Within DFT-HSE06, a nearest-neighbor Hf_Al–Si_Al pair in theta-alumina (charge -1, spin 1/2, on the Al site with 4 O at a mean 1.77 Å and the Al site with 6 O at a mean 1.93 Å, about Cs symmetry, nucleus: O with 2 Al at 1.76 to 1.78 Å and 1 Hf at 2.04 Å, 2.04 Å from the atom with the most spin, mean of 2 alike) is found to have a Np↑ − Np↓ in the atom's PAW sphere of 0.029 electrons.
Within DFT-HSE06, a nearest-neighbor W_Hf–H_i pair in HZO (HfZrO4) [Pc] (polar orthorhombic phase, Hf and Zr in alternate (001) planes, charge -2, spin 1/2, about C1 symmetry, nucleus: O with 2 Zr at 2.11 to 2.26 Å, 1 Hf at 2.27 Å and 1 W at 2.29 Å, 2.29 Å from the atom with the most spin) is found to have a Np↑ − Np↓ in the atom's PAW sphere of 0.006 electrons.
Within DFT-HSE06, Cd on Ga's site next to Cd on Ga's site in wurtzite GaN [P63mc] (charge -1, spin 1/2, about Cs symmetry, nucleus: N with 2 Ga at 1.89 Å and 2 Cd at 2.19 Å, with the most spin) is found to have a Np↑ − Np↓ in the atom's PAW sphere of 0.409 electrons.